Calculated properties

cesium strontium chloride (Cm); HSE06@PBE; theoretical band gap Eg: 6.41 eV
CdHgZnTe3 (Imm2), (001) plane strained biaxially by +3%; GGA-PBEsol (remark: doubtful: the gap is so narrow that the bands may be inverted); electron effective mass: 0.02 m₀
zinc-blende gallium monophosphide; GGA-PBEsol; B0: 85 GPa; vs measured: bulk modulus 89.3 GPa
Li6O2ClBr (P4/mmm), (001) plane strained biaxially by -2%; DFT-LDA; wavenumber of the lowest-lying optical phonon at the Brillouin zone centre (negative if imaginary): 123.3 cm^-1
ReWS4 (P-6m2); PBE+D3(BJ); electronic DOS in a window of about ±0.2 eV centered on the Fermi energy: 0.591 states/eV per atom
Ga5AlN6 (Cm), (100) plane strained biaxially by +4.5%; PET-MAD-S 1.6 (machine-learned potential); energy relative to the unstrained structure: 52.67 meV/atom; average in-plane stress (tensile positive): 15.90 GPa
ScInAl2Se6 (R3); GGA-PBEsol (remark: doubtful); electron effective mass: 0.16 m₀
ZrTaC2 (R3m); GGA-PBE; theoretical band gap Eg: 0.00 eV
BaGa2ZrO6 (P4/mmm); PET-OMat-S (machine-learned potential); single-crystal elastic constant C44: 90.78 GPa; ν (Hill average): 0.272; longitudinal sound speed in the polycrystalline material: 6.567 km s⁻¹; aggregate shear-wave velocity VS: 3.675 km s⁻¹; Debye characteristic temperature from elastic data: 535.6 K
MnPt3O8 (C2/m), (001) plane strained biaxially by -0.75%; MACE-MPA-0 (machine-learned potential); energy relative to the unstrained structure: 0.839 meV/atom; average in-plane stress (tensile positive): -1.625 GPa
Al3N2P (Amm2); r2SCAN+rVV10 (remark: doubtful); directionally averaged hole effective mass (harmonic mean): 0.483 m₀
MgZnW2O8 (P2); GGA-PBEsol; formation energy: -2.26 eV atom⁻¹